Calculated properties

r2SCAN predicts that ytterbium boride (YbB12) (Fm-3m) has a magnetization M of 0.0 μB per atom.

r2SCAN gives europium niobium oxide (Eu3NbO6) (P21/c) (remark: the magnetic order is undecided) a magnetization M of 2.0 μB per atom.